Calculated properties

Formula & Symmetry & Case & Functional & Result \\
\hline
tetragonal silicon disulfide & - & -1.6% biaxial strain in the (100) plane & DFT (PBEsol) & total energy per atom referenced to zero strain 2.647 meV per atom; direction-averaged in-plane stress σ$_{ip}$ (positive for tension) -1.255 GPa \\
MgCu2GeSe4 & I-42m & +1.5% uniaxial strain along [001] & PET-OMat-S (machine-learned potential) & total energy per atom referenced to zero strain 0.723 meV per atom; stress along the uniaxial loading direction (positive for tension) 0.672 GPa \\
Ir$_{2}$PtNi & I$\bar{4}$m2 & +1.5% biaxial strain in the (001) plane, other dimensions held & PET-OMat-S (machine-learned potential) & total energy per atom referenced to zero strain 11.07 meV per atom; direction-averaged in-plane stress σ$_{ip}$ (positive for tension) 8.376 GPa \\
In$_{3}$Ga$_{2}$P$_{4}$Sb & R3m & -0.8% biaxial strain in the (0001) plane & r²SCAN+D4 & total energy per atom referenced to zero strain 1.418 meV per atom; direction-averaged in-plane stress σ$_{ip}$ (positive for tension) -1.153 GPa \\
calcium peroxide & C2/c & +3% uniaxial strain along [010], other dimensions held & DFT (PBEsol) & total energy per atom referenced to zero strain 5.517 meV per atom; stress along the uniaxial loading direction (positive for tension) 4.764 GPa \\
Ba$_{2}$Zn$_{2}$AsSbF$_{2}$ & P4mm & -1% uniaxial strain along [100] & PET-MAD-S 1.6 (machine-learned potential) & total energy per atom referenced to zero strain 0.565 meV per atom; stress along the uniaxial loading direction (positive for tension) -0.796 GPa \\
cubic indium phosphide & F$\bar{4}$3m & +3.6% shear strain between [110] and [001] & Vashishta (force field) & total energy per atom referenced to zero strain 3.779 meV per atom; shear stress component 1.328 GPa \\
PbB2SnO6 & R-3 & +2% uniaxial strain along [0001] & LAK & total energy per atom referenced to zero strain 0.937 meV per atom; stress along the uniaxial loading direction (positive for tension) 1.532 GPa \\